Within DFT (LDA), the (10-10) surface of Pt3Pd2Cu in P-3m1 (9.4 Å film) (remark: doubtful: it includes the strain energy of another functional's geometry) is found to have a surface energy of 2.26 J/m².